Calculated properties

orthorhombic WMoO6 [Amm2], biaxial ε∥ = +1%, (001) plane by CHGNet 0.3.0 (machine-learned potential) (remark: without LO-TO splitting) => top zone-centre optical mode 844 1/cm
BiScO3 [R3m], at 5 GPa by PBEsol => minimum optical phonon frequency ω_min at the Γ point (imaginary modes negative) 110.1 1/cm, average electronic part of the relative permittivity 5.634, zero-frequency electronic refractive index (directional average) 2.374, extraordinary minus ordinary refractive index -0.093
tetragonal Mn5Co3Pt2 [P4/mmm] by PBE => magnetic moment per atom 2.02 μ_B/atom
Pb2Pd [I4/mmm] by PBE+D3(BJ) => C13 51.39 GPa, C33 71.95 GPa, C44 8.97 GPa, νH 0.398, longitudinal sound velocity vl (polycrystalline) 2.558 km/s, transverse sound velocity vt of the polycrystalline aggregate 1.055 km/s
tetragonal Sc3InAl3N7 [I4mm] by PBEsol => G_Hill 152.5 GPa, Young's modulus E in the Hill approximation 368.9 GPa, C11 429.8 GPa, C12 62.46 GPa, C13 136.6 GPa
rhombohedral Sn2SiC [R3m] by rev-vdW-DF2 => calculated bandgap 0.00 eV
monoclinic Li6NbAsO8 [P2], under uniaxial strain of +3% in the [010] direction by PBEsol => volume per atom 9.0 A^3/atom
orthorhombic CeNiSi2 [Cmcm], biaxial ε∥ = -3%, (001) plane by r2SCAN => near-Fermi-level density of states (DOS, window half-width ≈ 0.2 eV) 0.807 states/eV per atom